DFT results

According to r²SCAN, the (10-1) surface of SrBiO3 (P21/c) (ending in O over O and O, from the bulk band edges) has an E$_{vac}$ − E$_{CBM}$ of 3.76 eV.
According to r²SCAN, the (101) surface of In2MoO6 (P42/mnm) (ending in InO over O, from the bulk band edges) has an E$_{vac}$ − E$_{CBM}$ of 6.11 eV.
According to r²SCAN+rVV10 with HSE06 band edges, Li on Cd's site in Cd4TeSe3 (P-43m) (in the growth that favours it most) (remark: further charges may be stable) has a formation energy for E$_F$ in the middle of the band gap of 0.54 eV.
At the r²SCAN level, the (112) surface plane of Cu$_5$Sn$_2$S$_7$ (C2, #5) (terminated by 5 S, with 2 S beneath) shows an E$_{vac}$ − E$_F$ of 6.18 eV.